First-principles data

Co4B3 (C2/c) (+1% uniaxial strain along [001], other dimensions held) was studied in DFT (PBE), where its ⟨d_NN⟩ equals 1.971 Å, its minimum first-shell distance around Co equals 2.012 Å and its maximum distance from Co to its first-shell neighbors equals 2.232 Å.
Ti4HgPbC2 (#187) (ε_biax = +1% in the (11-20) plane, all other strains zero) was studied in DFT (PBEsol), where its ⟨d_NN⟩ equals 2.346 Å, its minimum first-shell distance around Pb equals 3.036 Å and its maximum distance from Pb to its first-shell neighbors equals 3.160 Å.
Within DFT (PBEsol), L12 PtNi3 (Pm-3m) (on the lattice of PtCu3) is found to have a ⟨d_NN⟩ of 2.593 Å and an avg. NN distance at the Ni site (12 neighbors) of 2.593 Å.
Within r2SCAN meta-GGA, YAgSTe (#25) (ε_biax = +2% in the (001) plane, all other strains zero) is found to have a ⟨d_NN⟩ of 2.689 Å, a minimum first-shell distance around Ag of 2.582 Å and a maximum distance from Ag to its first-shell neighbors of 2.937 Å.
Within DFT (PBEsol), InGa2As2Sb (#44) (ε_biax = +2% in the (001) plane, all other strains zero) is found to have a ⟨d_NN⟩ of 2.548 Å, a minimum first-shell distance around Sb of 2.674 Å and a maximum distance from Sb to its first-shell neighbors of 2.788 Å.
WMoCuAl5 (#123) (sheared by +2.25% between the [110] and [001] axes) was studied in DFT (PBEsol), where its ⟨d_NN⟩ equals 2.654 Å, its minimum first-shell distance around Al equals 2.652 Å and its maximum distance from Al to its first-shell neighbors equals 2.872 Å.
Within DFT (PBEsol), LiAg3 (#194) (ε_biax = +3% in the (0001) plane, all other strains zero) is found to have a ⟨d_NN⟩ of 2.870 Å, a minimum first-shell distance around Li of 2.870 Å and a maximum distance from Li to its first-shell neighbors of 2.901 Å.
PbGeCSi (#156) (ε_biax = -3.6% in the (0001) plane, all other strains zero) was studied in DFT (PBEsol), where its ⟨d_NN⟩ equals 2.177 Å, its minimum first-shell distance around C equals 1.861 Å and its maximum distance from C to its first-shell neighbors equals 2.261 Å.
Within DFT (PBEsol), MnCu3 (#65) ([010] axis strained by +1.5%, remaining dimensions unchanged) (remark: not the ground state) is found to have a ⟨d_NN⟩ of 2.575 Å, a minimum first-shell distance around Cu of 2.575 Å and a maximum distance from Cu to its first-shell neighbors of 2.585 Å.
ScNbC2 (#166) (ε_biax = +1% in the (0001) plane, all other strains zero) was studied in DFT (PBE), where its ⟨d_NN⟩ equals 2.269 Å, its minimum first-shell distance around C equals 2.247 Å and its maximum distance from C to its first-shell neighbors equals 2.336 Å.
Ga2Al2SbAs3 (#42) (sheared by +3.6% between the [001] and [010] axes) was studied in DFT (PBEsol), where its ⟨d_NN⟩ equals 2.478 Å, its minimum first-shell distance around Al equals 2.458 Å and its maximum distance from Al to its first-shell neighbors equals 2.624 Å.
Within DFT (PBEsol), Ta4CN (#149) (ε_biax = +1.6% in the (11-20) plane, all other strains zero) is found to have a ⟨d_NN⟩ of 2.169 Å, a minimum first-shell distance around Ta of 2.163 Å and a maximum distance from Ta to its first-shell neighbors of 2.192 Å.
molybdenum mononitride (MoN) (#194) (sheared by +1.8% between the [1-100] and [0001] axes) was studied in DFT (PBE), where its ⟨d_NN⟩ equals 2.150 Å, its minimum first-shell distance around Mo equals 2.131 Å and its maximum distance from Mo to its first-shell neighbors equals 2.235 Å.
A sheet of RuNiCl6 (in-plane ε_xx = ε_yy = +0.5%) was studied in DFT (PBEsol), where its ⟨d_NN⟩ equals 2.281 Å, its vertical distance between the top and bottom atoms equals 2.522 Å, its minimum first-shell distance around Cl equals 2.275 Å and its maximum distance from Cl to its first-shell neighbors equals 2.317 Å.
Within DFT (PBE), a sheet of SiSSe (lattice parameters set to GeSSe values) is found to have a ⟨d_NN⟩ of 2.436 Å, a vertical distance between the top and bottom atoms of 2.698 Å and an avg. NN distance at the Si site (6 neighbors) of 2.450 Å.
Within DFT (PBEsol), face-centered cubic zirconium (remark: doubtful) is found to have a ⟨d_NN⟩ of 3.158 Å and an avg. NN distance at the Zr site (12 neighbors) of 3.158 Å.
ThNi2Ge2 (I4/mmm) (+1.5% biaxial strain in the (001) plane, other dimensions held) was studied in r2SCAN meta-GGA, where its ⟨d_NN⟩ equals 2.554 Å, its minimum first-shell distance around Th equals 3.210 Å and its maximum distance from Th to its first-shell neighbors equals 3.532 Å.
WMo2 (#69) (ε_biax = +2% in the (100) plane, all other strains zero) was studied in DFT (PBE), where its ⟨d_NN⟩ equals 2.781 Å, its minimum first-shell distance around Mo equals 2.781 Å and its maximum distance from Mo to its first-shell neighbors equals 2.785 Å.
Within DFT (PBE), γ′-Fe4C (#221) ([110] axis strained by +2.4%, remaining dimensions unchanged) is found to have a ⟨d_NN⟩ of 2.046 Å, a minimum first-shell distance around Fe of 1.881 Å and a maximum distance from Fe to its first-shell neighbors of 2.724 Å.
Within DFT (PBE), LaSnAlTiO6 (F-43m) (+2% uniaxial strain along [111], other dimensions held) is found to have a ⟨d_NN⟩ of 2.005 Å, a minimum first-shell distance around Al of 1.888 Å and a maximum distance from Al to its first-shell neighbors of 1.973 Å.
CdZnSe2 (P-4m2) (+3% biaxial strain in the (001) plane, other dimensions held) was studied in r2SCAN meta-GGA, where its ⟨d_NN⟩ equals 2.567 Å, its minimum first-shell distance around Zn equals 2.527 Å and its maximum distance from Zn to its first-shell neighbors equals 2.527 Å.
Within r2SCAN meta-GGA, Ti2TaCo3 (#8) ([001] axis strained by -2.4%, remaining dimensions unchanged) is found to have a ⟨d_NN⟩ of 2.436 Å, a minimum first-shell distance around Co of 2.362 Å and a maximum distance from Co to its first-shell neighbors of 2.907 Å.
Hg4PbSiP4 (#38) (lattice parameters set to Au4PbSiP4 values) was studied in DFT (PBEsol), where its ⟨d_NN⟩ equals 2.509 Å and its average first-shell bond length around the Hg site equals 2.747 Å.
Within r2SCAN meta-GGA, HfZrTaNb2N5 (#44) (sheared by +2.4% between the [001] and [100] axes) is found to have a ⟨d_NN⟩ of 2.193 Å, a minimum first-shell distance around N of 2.158 Å and a maximum distance from N to its first-shell neighbors of 2.361 Å.
Within DFT (PBEsol), Mo3IrCuAl3 (#156) (ε_biax = +2% in the (0001) plane, all other strains zero) is found to have a ⟨d_NN⟩ of 2.595 Å, a minimum first-shell distance around Al of 2.501 Å and a maximum distance from Al to its first-shell neighbors of 3.181 Å.
TaSn2S3Se3 (#156) (lattice parameters set to VSn2S3Se3 values) was studied in PBE+D3(BJ), where its ⟨d_NN⟩ equals 2.598 Å and its avg. NN distance at the Ta site (6 neighbors) equals 2.623 Å.
Within DFT (PBEsol), FeCoPtNi (#47) ([010] axis strained by -1.5%, remaining dimensions unchanged) is found to have a ⟨d_NN⟩ of 2.523 Å, a minimum first-shell distance around Pt of 2.523 Å and a maximum distance from Pt to its first-shell neighbors of 2.570 Å.
SrGe6N8 (Imm2) (on the lattice of SrSi6N8) was studied in r2SCAN meta-GGA, where its ⟨d_NN⟩ equals 1.834 Å and its average first-shell bond length around the Ge site equals 1.798 Å.
Ti4N4SO (#8) (sheared by +2.25% between the [001] and [010] axes) was studied in DFT (PBEsol), where its ⟨d_NN⟩ equals 1.907 Å, its minimum first-shell distance around Ti equals 1.814 Å and its maximum distance from Ti to its first-shell neighbors equals 1.917 Å.
Within DFT (PBEsol), SiGe (#166) (ε_biax = -1.5% in the (11-20) plane, all other strains zero) is found to have a ⟨d_NN⟩ of 2.345 Å, a minimum first-shell distance around Si of 2.320 Å and a maximum distance from Si to its first-shell neighbors of 2.380 Å.
rhombohedral BiAlO3 (#161) (sheared by +1.8% between the [0001] and [1-100] axes) was studied in DFT (PBE), where its ⟨d_NN⟩ equals 1.980 Å, its minimum first-shell distance around O equals 1.893 Å and its maximum distance from O to its first-shell neighbors equals 2.027 Å.
gallium arsenide (GaAs) (ε_biax = +3% in the (001) plane, all other strains zero) was studied in DFT (PBEsol), where its ⟨d_NN⟩ equals 2.500 Å, its minimum first-shell distance around As equals 2.500 Å and its maximum distance from As to its first-shell neighbors equals 2.500 Å.